First-principles data

compound & symmetry & system & theory & remark & result \\
\hline
AlF$_3$ in amorphous form & - & reaction AlH3* → Al vacancy + AlH3(g) at a top Al atom (originally bonded to 5 F), 1.39 nm² surface cell & HSE06-D3(BJ)//r2SCAN+rVV10 & not checked against measurements; a state may be metastable; one site of one small amorphous model & E$_{des}$(etch product) 3.03 eV \\
hydrogen interstitial defect in a-In-Ga-O, In/Ga = 2/1 & - & E$_F$ = E$_{CBM}$, μ = ½E(H$_2$) & HSE06 (relaxed in HSE06) & a learned potential made the glass; not checked against measurements & standard deviation of the defect formation energy across sites (q = +1) 0.23 eV; SD over sites of the formation energy E$_f$ in the -1 charge state (non-hydride configurations excluded at -1) 0.31 eV \\
gas-phase reaction Al(N(CH3)2)Br2 → Al(N(CH3)2)Br + Br & - & - & PBE0-D3(BJ) & not checked against measurements & heat of reaction, ΔH, at 298 K 412.3 kJ/mol; ΔS$_{reaction}$ (T = 298 K, P = 1 bar) 141 J/(mol K) \\
gas-phase reaction SiH2(CO) → SiH2 + CO & - & - & r2SCAN-D4//PBE0-D3(BJ) & not checked against measurements & enthalpy of bond dissociation at 298 K 151.3 kJ/mol \\
substitutional Co on the Al site at the Σ5(310)[001] symmetric tilt grain boundary of CsCl-type NiAl & - & solute coverage of 1.29 nm⁻² & RPBE & not checked against measurements & minimum E$_{seg}$ with respect to an equivalent bulk NiAl site (negative if bound) -0.42 eV \\
adsorbed Au adatom on a free-standing pentagonal PdSe$_2$ sheet one layer thick & - & - & rev-vdW-DF2 & such values missed their lab check & transition level ε(+1/0) measured from the VBM -0.14 eV; transition level ε(+1/0) measured down from the CBM 1.53 eV; (+1/0) transition level referenced to vacuum -5.74 eV; transition level ε(0/−1) measured from the VBM 0.94 eV; transition level ε(0/−1) measured down from the CBM 0.45 eV; (0/-1) transition level referenced to vacuum -4.66 eV \\
hydrogenated amorphous silicon carbide (SiC:H) with 42% H (modelled as Si40C44H60) & - & reaction Si-Si + H2O → Si-OH + H-Si of one molecule with one Si-Si bond, lowest found in a search over such bonds & r2SCAN+rVV10 & barely checked against measurements; the glass is a bond-switching model; probably about 0.2 eV too low, to judge by coupled cluster on molecules & reaction barrier measured from the free molecule and the empty glass 1.27 eV \\
amorphous GaZnO_x (Ga/Zn = 1/1) & - & O atom (neighbours Ga at 1.85 Å (which has 4 O), Ga at 1.87 Å (3 O), Zn at 1.95 Å (4 O); 1.81 Å from the defect) at an O vacancy holding one H (charge -1; as H on metal; the missing O was bonded to 2 Ga and 1 Zn; nearest metals Ga at 1.9 Å, Zn at 1.9 Å, Ga at 2.4 Å, Zn at 3.2 Å and Ga at 3.3 Å) & r²SCAN & not checked against measurements; a learned potential made the glass; metals trap two of the electrons, and in HSE06 such forms are almost never as stable as charge +1; without the cell's charged background, about 0.2 eV higher per unit of positive charge; with the core hole its sign may differ & initial-state O 1s core-level shift (CLS) from the mean O binding energy in the defect-free film -0.33 eV; initial-state contribution to the O 1s binding energy shift, referenced to the same atom with no defect present -1.20 eV \\
pristine platinum (111) surface & - & one impact of a neutral 4 eV Xe atom, approach at 45° from perpendicular, extrapolated incoming path passing two first-layer Pt atoms at 0.70 and 1.57 Å, target temperature 0 K, depth increasing inward from the highest host atom & r2SCAN molecular dynamics & one trajectory, not a mean & net potential-energy increase ΔE$_p$ after 1.3 fs -0.06 eV; net potential-energy increase ΔE$_p$ after 27.2 fs -0.10 eV; net potential-energy increase ΔE$_p$ after 53.7 fs -0.12 eV; net potential-energy increase ΔE$_p$ after 80.2 fs -0.01 eV; net potential-energy increase ΔE$_p$ after 107.5 fs 0.44 eV; net potential-energy increase ΔE$_p$ after 137.1 fs 1.27 eV \\
clean (0001) surface of ruthenium & - & reaction Ru(chd)(CO)3 → C9H7O3Ru* + H* (by C-H scission; Ru(chd)(CO)3 = tricarbonyl(1,3-cyclohexadiene)ruthenium) at a full inhibitor layer of butylphosphonic acid (bound by BuPO3H2 → PC4H10O3* + ½ H2; 5.7 per nm²), less one molecule per cell,, 1.57 nm² supercell & rev-vdW-DF2//r2SCAN+rVV10 & not checked against measurements; the reference layer relaxed to a lower form & reaction energy before product desorption, relative to the separated reactants 2.03 eV \\
wurtzite beryllium oxide & - & Mo$_{i}$ center, under the most favourable growth conditions for the dopant, Δμ_Mo = 0 eV relative to the elemental phase & r2SCAN with HSE06 band edges & a lower state may be missing; an unsure finite-size correction; not checked against measurements & defect formation energy of the +6 charge state for E$_F$ at the valence band edge -2.36 eV; defect formation energy of the +3 charge state for E$_F$ at the valence band edge -0.45 eV; defect formation energy of the +2 charge state for E$_F$ at the valence band edge 3.44 eV; defect formation energy of the -3 charge state for E$_F$ at the valence band edge 39.42 eV; defect formation energy of the -4 charge state for E$_F$ at the valence band edge 47.47 eV \\
uncovered Ir(111) surface & - & reaction Me* + H* → CH4 (ligand's removal by adsorbed hydrogen; following CH4 → Me* + H*), 1.02 nm² surface cell & RPBE//r2SCAN+rVV10 & not checked against measurements & activation barrier 0.62 eV; reverse barrier from the adsorbed products 0.96 eV \\
gas-phase dissociative ionization e⁻ + SiMeEt → SiEt + CH3⁺ + 2 e⁻ & - & - & B2GP-PLYP-D3(BJ)//ωB97X-D3(BJ) & not checked against measurements & thermochemical onset at 0 K 12.85 eV \\
gas-phase ion-pair formation e⁻ + SiMe2(NMe2)2 → SiMe(NMe2)2⁺ + CH3⁻ + e⁻ & - & - & B2GP-PLYP-D3(BJ)//ωB97X-D3(BJ) & not checked against measurements & thermochemical onset at 0 K 8.92 eV \\
electron-induced ion-pair dissociation of gaseous Ru(C$_4$H$_6$)(CO)$_3$ into CO⁺ and Ru(C$_4$H$_6$)(CO)$_2$⁻ & - & ligand: butadiene & ωB97M-V//ωB97X-D3(BJ) & not checked against measurements & thermochemical onset at 0 K 14.63 eV \\
molybdenum disilicide & #139 & interstitial tin diffusion & optB86b-vdW on r2SCAN geometries & not checked against measurements; may not be converged with the cell's size; a lower, disordered structure isn't counted & solution energy at the highest saddle point, relative to bulk Sn 9.31 eV \\
reaction [Ru(H$_2$O)$_6$]³⁺ + C$_7$H$_4$O$_3$²⁻ ⇌ [Ru(C$_7$H$_4$O$_3$)(H$_2$O)$_4$]⁺ + 2 H$_2$O in aqueous solution & - & ligand, in any protonation state: salicylate & ωB97M-V/SMD//B3LYP-D4 with 12 explicit outer waters & this method missed its lab check; the method's mean absolute error on like measurements is 1.8 log units & log10 of the complex formation constant at 25 °C 18.4; ΔG° of reaction at 25 °C -104.8 kJ/mol \\
a-Si$_3$N$_4$ with 4.3 NH$_2$/nm² and 4.3 NH/nm² & - & reaction NH2* + ethanedithiol → C2H5S2* + NH3 (ethanedithiol = 1,2-ethanedithiol), 1.16 nm² surface unit cell, gas-phase pressure of 10 Pa & transition-state theory on HSE06-D3(BJ)//r2SCAN+rVV10 & r2SCAN+rVV10 missed its lab check on sticking probabilities; a higher saddle may lie on the way; its edge-sharing tetrahedra may be unusually reactive; one patch of a glass that a learned potential made; the saddle covers only part of the step; the slab has a lower form & log10 of the site-normalised net rate (s⁻¹) at 150 °C, parallel reactions not considered -2.8; log10 of the site-normalised net rate (s⁻¹) at 250 °C, parallel reactions not considered -2.6; log10 of the site-normalised net rate (s⁻¹) at 350 °C, parallel reactions not considered -2.4; log10 of the site-normalised net rate (s⁻¹) at 450 °C, parallel reactions not considered -2.2 \\
CH3C(CH2)N adsorbed on Al-terminated Al3Ta(110) & - & - & r2SCAN+rVV10//rev-vdW-DF2 & the same calculation in rev-vdW-DF2 missed its lab check & E$_{form}$ (ref. CH$_4$(g), NH$_3$(g), H$_2$(g)) 2.65 eV \\
wurtzite ZnO & P63mc & Ag on Zn's site next to interstitial H, charge 0, atom: O with 3 Zn at 1.92 to 1.95 Å and 1 Ag at 2.20 Å, 2.2 Å from the defect & r²SCAN & - & ground-state partial charge on oxygen from Bader analysis -1.23 e; Δq$_{Bader}$(O) relative to the pristine bulk 0.04 e \\
fluorinated bixbyite Y2O3(111), with 3.1 bridging F per nm² & - & etch step *YF2 + *O + HF(g) + H2O(g) → *YF2-F + *O-H + H2O(g) (HF splitting its H-F bond over YF2 and O, with H2O as the proton's relay), 1.94 nm² surface cell & r2SCAN+rVV10 & - & ZPE correction to ΔE$_{coads}$ of both molecules before reaction 0.16 eV; ZPE correction to the reaction energy (separated reactants → separated products) 0.10 eV \\
NMe3 adsorbed on amorphous SiO2 with 4.1 OH per nm² & - & 0.69 intact molecules per nm² & RPBE-D3//r2SCAN+rVV10 & the same calculation in r2SCAN+rVV10 missed its lab check; one small patch, and a learned potential made the glass; the surface is metastable, as it has a lower form; at best metastable, as a reacted form is lower in r2SCAN+rVV10 & adsorption energy, negative when adsorption is favourable -0.97 eV \\
the gas-phase ion-pair formation e⁻ + SiH3(OiPr) → SiH2(OiPr)⁺ + H⁻ + e⁻ & - & - & B2GP-PLYP-D3(BJ)//ωB97X-D3(BJ) & not checked against measurements & thermochemical onset at 0 K 10.03 eV \\
the gas-phase insertion MoH2Cp2 + SiF2 → MoH(SiHF2)Cp2 & - & - & transition-state theory with Eckart tunneling on r2SCAN-D4//ωB97X-D3(BJ) & the same calculation in ωB97M-V missed its lab check on rates; part of the path wasn't followed, so the barrier may be higher; may be far slower at low pressure & log10(k$_∞$/cm³ molecule⁻¹ s⁻¹) at 100 °C -14.5; log10(k$_∞$/cm³ molecule⁻¹ s⁻¹) at 200 °C -14.5; log10(k$_∞$/cm³ molecule⁻¹ s⁻¹) at 300 °C -14.5; log10(k$_∞$/cm³ molecule⁻¹ s⁻¹) at 400 °C -14.4 \\
bare W(110) & - & reaction Zr(NMe2)4 → C8H23N4Zr* + H* (by C-H scission; Zr(NMe2)4 = tetrakis(dimethylamido)zirconium) at a full inhibitor layer of acetylacetone (enol) (bound by Hacac → C5H7O2* + ½ H2; 2.7 per nm²), less one molecule per cell,, 1.48 nm² cell, gas at 10 Pa & transition-state theory on rev-vdW-DF2//r2SCAN+rVV10 & not checked against measurements; assumes that the H is carried off; with estimated vibrations & log10 of the site-normalised net rate (s⁻¹) at 150 °C, parallel reactions not considered -2.0; log10 of the site-normalised net rate (s⁻¹) at 250 °C, parallel reactions not considered -3.0; log10 of the site-normalised net rate (s⁻¹) at 350 °C, parallel reactions not considered -3.6 \\
shorted MIM capacitor with a wurtzite Zn$_{0.67}$Mg$_{0.33}$O(0001) dielectric and Pt(111) electrodes & - & t$_{FE}$ = 8 cation layers, ordered alloy (minority-cation zigzag chains), Pt (fcc) strained to the FE, abrupt interfaces, single domain & LDA on r2SCAN+rVV10 geometries & the same calculation in r2SCAN+rVV10 missed its lab check; a band edge may be pinned at the Fermi level; includes any change in the interface's bonding & Δφ$_{Bn}$ on switching P from pointing toward the electrode to pointing away from it -0.54 eV \\
divanadium nitride & #162 & interstitial copper diffusion & r²SCAN & - & Q$_B$(Cu, TS) from Bader charge analysis -0.52 e; magnetic moment of Cu at the transition state 0.0 Bohr magnetons; defect relaxation volume in the saddle-point configuration 11.9 Å3; d$_{min}$(Cu-V) at the TS 2.08 Å; d$_{min}$(Cu-N) at the TS 2.50 Å \\
wurtzite gallium nitride & - & Cu$_{i}$ center, using elemental reference phases for the atomic chemical potentials & rev-vdW-DF2 with HSE06 band edges & a lower state may be missing; not checked against measurements & formation energy with the Fermi level at midgap 4.04 eV; stable charge state q at midgap E$_F$ 1 e \\
(0001)-oriented AlN with three-quarters of a monolayer of fluorine atoms, referenced to the topmost aluminum layer & - & surface Al atom (bonded to 3 N, and to Cl of the adsorbate; 1.8 Å below the adsorbate-free surface's top heavy atom) beside reacted AlCl3 (split into AlCl2 (on Al and F) and Cl (on Al)), θ = 1.00 nm⁻² & PBEsol ΔSCF on r2SCAN+rVV10 geometries & its lab check passed, but had no case like this; the slab has an unscreened polarization field; the slab's own field lowers the top's lines by roughly 0.55 eV against the substrate's; its calibration, in a metal, may not carry over; other products may be lower & Al 2p3/2 binding energy (referenced to the vacuum level of the adsorbate-free surface, calibrated to one measured line) 80.19 eV \\
an N dangling bond (backed by three Ga) with O in place of the N near the interface of SiO2 on the polar faces of Al0.25Ga0.75N & - & 1.1 Å into the Al0.25Ga0.75N from interface 2, the N face, (000-1), of Al0.25Ga0.75N against SiO2 & HISS & one site in one model; not checked against measurements & passivation reaction energy (negative if exothermic) exchanging atoms with O2 molecules and N2 molecules (Fermi level at mid-gap of Al0.25Ga0.75N) -4.44 eV \\
amorphous mixed oxide of indium, gallium and zinc in the atomic proportions 1:1:2 & - & O atom (of a hydroxyl; neighbours Zn at 1.92 Å (which has 4 O), Zn at 2.01 Å (4 O), In at 2.45 Å (6 O); H at 0.988 Å; 0.99 Å from the defect) at interstitial H (charge +1; as a hydroxyl; nearest metals Zn at 2.3 Å, Zn at 2.5 Å, Ga at 2.5 Å, In at 2.9 Å and Ga at 3.0 Å) & r²SCAN & such values missed their lab check; a learned potential made the glass & ¹⁷O quadrupole coupling constant (C_Q) -4.57 MHz; EFG asymmetry parameter η 0.60 \\
amorphous In-Ga-Zn oxide (In:Ga:Zn = 3:2:1) & - & In atom (neighbours O at 2.05, 2.06, 2.07 and 2.08 Å; nearest metal Zn at 3.11 Å; 4.8 Å from the defect) at an O vacancy (charge +1; the missing O was bonded to 1 In and 2 Ga; nearest metals Ga at 1.8 Å, Ga at 2.1 Å, In at 2.6 Å, Ga at 3.3 Å and Zn at 3.6 Å) & HSE06 on r2SCAN geometries & a learned potential made the glass; it may ionize in a larger cell; this form is never the stable one in HSE06 & integrated s spin density within the atom's PAW sphere 0.004 electrons; p contribution to the atom's net spin in its projector augmented-wave (PAW) sphere 0.001 electrons; d-orbital spin population in the atom's PAW sphere 0.000 electrons \\